Computed values

At the GGA-PBEsol level, F at an interstitial site in Al₅Ge (Cmmm) shows a volume that one added F atom takes up of 14.7 Å³ and a change of the cell's net moment with one F atom added of 0.00 μB.

According to r²SCAN, F at an interstitial site in VS (P6₃/mmc) has a volume that one added F atom takes up of 15.8 Å³ and a change of the cell's net moment with one F atom added of 1 μB.

According to r²SCAN, F at an interstitial site in ordered Cd₀.₂₅Zn₀.₇₅Se (P-43m) has a volume that one added F atom takes up of 3.4 Å³ and a change of the cell's net moment with one F atom added of 0.00 μB.

At the GGA-PBEsol level, F at an interstitial site in Dy₂FeN₃ (Immm) (remark: with one N atom pushed out of its site) shows a volume that one added F atom takes up of 12.4 Å³.

According to r²SCAN+rVV10, F at an interstitial site in La₂Co (C2/m) has a volume that one added F atom takes up of -1.2 Å³ and a change of the cell's net moment with one F atom added of 0.00 μB.

According to r²SCAN, F at an interstitial site in MnFe₂Sn₃ (Cmmm) has a volume that one added F atom takes up of 4.4 Å³ and a change of the cell's net moment with one F atom added of -0.27 μB.

According to r²SCAN, F at an interstitial site in CaLu₂O₄ (Pnma) has a volume that one added F atom takes up of 6.0 Å³ and a change of the cell's net moment with one F atom added of 0.00 μB.

According to r²SCAN, F at an interstitial site in ordered Hf₀.₂₅Ti₀.₇₅N (Pm-3m) has a volume that one added F atom takes up of 14.7 Å³ and a change of the cell's net moment with one F atom added of 0.00 μB.

According to r²SCAN, F at an interstitial site in inverse spinel Zn₂SnO₄ (Imma) has a volume that one added F atom takes up of 8.3 Å³ and a change of the cell's net moment with one F atom added of 1 μB.

At the r²SCAN level, F at an interstitial site in eta-Ta₂N₃ (remark: with one N atom pushed out of its site) shows a volume that one added F atom takes up of 15.9 Å³.

According to r²SCAN, F at an interstitial site in La₂AgIn₈ (P4/mmm) has a volume that one added F atom takes up of 22.9 Å³ and a change of the cell's net moment with one F atom added of 0.00 μB.

At the r²SCAN+rVV10 level, F at an interstitial site in Ga₂SiTe (I-42d) shows a volume that one added F atom takes up of 5.5 Å³ and a change of the cell's net moment with one F atom added of 0.00 μB.

At the r²SCAN level, interstitial F in β-Ga2Se3 (Cc) shows a volume that one added F atom takes up of 1.7 Å³ and a change of the cell's net moment with one F atom added of 0.00 μB.

At the r²SCAN level, interstitial F in Gd3AlO6 (Cmc21) shows a volume that one added F atom takes up of 5.2 Å³ and a change of the cell's net moment with one F atom added of -1 μB.

According to r²SCAN, F at an interstitial site in Y₂(CN₂)₃ (C2/m) has a volume that one added F atom takes up of -2.0 Å³ and a change of the cell's net moment with one F atom added of 1 μB.

At the r²SCAN level, F at an interstitial site in NiSi₆₄ (R-3m) shows a volume that one added F atom takes up of 8.6 Å³ and a change of the cell's net moment with one F atom added of 0.00 μB.